Simulation summary

Within RPBE, H impurity at an interstitial site in the Σ75 asymmetric GB of fcc Cu, θ = 52.2°, (3 -4 0)/(2 -11 10) (site at rank 137 of 151 in descending stability according to a machine-learned interatomic potential, solute atoms per area 1.04 nm⁻²) (remark: not checked against measurements) is found to have a segregation energy from its most stable site in bulk Cu (negative if bound) of 0.17 eV.